Mg<sub>2</sub>Pb<sub>3</sub>SSe<sub>3</sub>Te in Imm2 by r²SCAN -> electron effective mass m* 0.27 m_e